We ran r²SCAN on monoclinic Sr3ZrTi2O9 (space group C2/m) and found that its avg. Bader vol. (Sr) is 15.9 Å3, its avg. Bader vol. (Zr) is 9.6 Å3, its avg. Bader vol. (Ti) is 6.8 Å3 and its avg. Bader vol. (O) is 13.1 Å3.
When orthorhombic Fr2TlAs (space group Amm2) is calculated with r2SCAN shifted to the HSE06 gap + SOC, the index of refraction along a at a wavelength of 589 nm is 2.82, the index of refraction for b-polarized light (589 nm) is 2.45 and the refractive index along the c axis at 589 nm is 3.07.